Calculated properties

## ceria (cerium dioxide) [Fm-3m], F substituting for O, 1 in 16
DFT (PBEsol) results
total magnetization of the cell: 0.999 μB
max. atomic spin moment ms: 0.135 μB